GaSBr in Pmmn, sheet, 2 layers / MS2 / EA: 4.87 eV
trigonal ordered In₀.₅Ga₀.₅As₀.₅P₀.₅ in P3m1, (112̄0) face, slab thickness = 6.2 Å / GGA-PBE / EA: 4.30 eV
orthorhombic WSeTe in Imm2, isolated sheet, 1L / r2SCAN+rVV10 / EA: 3.70 eV
rhombohedral CdP₂SnS₆ in R3̄, isolated sheet, 1L / HSE06@PBE / EA: 3.44 eV
α-LiFeO2-type InLiO₂, (100) face, slab thickness = 4.3 Å / GGA-PBEsol / EA: 3.66 eV
InGaN2 in Pmn21, (100) surface, 6.8 Å film / GGA-PBE / EA: 4.63 eV
rhombohedral SnZnN₂ in R3m, (112̄0) face, slab thickness = 6.8 Å / GGA-PBE / EA: 4.94 eV
ZrSn2PtSe8 in P2/m, sheet, 2 layers / GGA-PBEsol / EA: 5.44 eV
MoS₂, isolated sheet, biaxially strained in-plane by +1.5% / PW91 / EA: 4.33 eV
tetragonal ordered Sn₀.₂₅Si₀.₂₅Ge₀.₅ in I4̄2d, (110) face, slab thickness 6.3 Å, H-passivated / r2SCAN meta-GGA / EA: 3.20 eV
Ge5STe4 in Cm, (010) surface, 8.3 Å film / DFT-LDA / EA: 4.20 eV
SiO₂, (110)-oriented slab, thickness ≈ 12 Å, Se substituted for the outermost O / PBE+D3(BJ) / EA: 3.89 eV
GeH in P-3m1, sheet, 2 layers / PBE0@PBE / EA: 2.95 eV
hexagonal InN, (101̄0) face, slab thickness = 9.2 Å / HSE06 hybrid DFT / EA: 4.66 eV; vs experiment: InN (P63mc): electron affinity 5.8 eV (approximate value)
orthorhombic BAl₂As₂Sb in Imm2, (100) face, slab thickness = 7.8 Å / DFT-LDA / EA: 4.58 eV
rutile HfO₂, (001) face, slab thickness = 8.1 Å / HSEsol / EA: 1.77 eV; vs experiment: HfO2 (phase not stated): electron affinity 2.5 eV